Simulation summary

## monoclinic (P21/c) Hf0.5Zr0.5O2 with Tb on 6.25% of the cation sites and compensating vacancies on 1.56% of the O sites, stress-free, one quasi-random Hf15Zr15Tb2O63 cell
r2SCAN+rVV10 results
monoclinic β angle: 99.2 °
volume per cation site: 35.20 Å³